Simulation summary

PBEsol+DMFT gives HfNbMnCo (F-43m) a maximum dynamically screened moment of a d shell in the paramagnetic state of 0.633 μ_B and a maximum short-time (τ = 0) d-shell moment of 1.826 μ_B.

BEEF-vdW predicts that Al substituting for Ge (site 7 of 7) in Pt5Ni3Ge7Si (Pm) (1 in 21) (remark: doubtful: it includes the strain energy of another functional's geometry) has a substitutional energy of -0.79 eV.

GGA-PBEsol predicts that FePd2Ni5 (Pbam) has an electronic DOS in a window of about ±0.4 eV centered on the Fermi energy of 1.174 states/eV per atom, a DOS spin polarization near E_F of -54.77 % and a maximum local spin moment of 2.959 μ_B.

WC predicts that gold on the zinc site (Au_{Zn}) in Ca2Ag5Zn2 (P4/mmm) (site fraction 1/8) has an electronic DOS in a window of about ±0.4 eV centered on the Fermi energy of 0.381 states/eV per atom.